Cu3Rh (No. 187)
functional: hybrid DFT (HSE06)
density of electronic states g(E) within roughly 0.2 eV on either side of the Fermi level: 0.481 states/eV per atom
average Fermi velocity: 6.306 10⁵ m/s

AlMoRu (No. 107)
functional: WC
density of electronic states g(E) within roughly 0.2 eV on either side of the Fermi level: 0.524 states/eV per atom
average Fermi velocity: 4.321 10⁵ m/s
orientationally averaged unscreened plasma frequency: 4.551 eV
free-carrier plasma energy in the ab plane: 4.668 eV
unscreened plasma frequency along c: 4.306 eV
mean ρ0 × λ over crystal directions: 11.89 10⁻¹⁶ Ω m²

Al2CuNaO4 (No. 166), 2/2 SL
functional: DFT (PBEsol)
strong-absorption onset (α = 10 μm⁻¹): 3.018 eV
optical reflectivity at a wavelength of 589 nm: 13.75 %
refractive index n (λ = 589 nm): 2.172
k at 589 nm: 0.110
refractive index n (λ = 193 nm): 1.951
k at 193 nm: 0.473

La4O2TeS3 (Cm)
functional: r²SCAN+D3(BJ)
harmonic average of the effective mass of holes over crystal directions: 0.592 mₑ